With DFT (r2SCAN), we obtain for a (331)-oriented Ni7Tc surface (Fm-3m) a surface energy σ of 2.43 J/m^2.

Calculations on a (20-21)-oriented AlTi2C MAX phase surface with DFT (r2SCAN) yield a surface energy σ of 2.19 J/m^2.